Within LDA, FeCuI$_{4}$ in No. 5 is found to have a maximum local spin moment of 3.353 μ_B.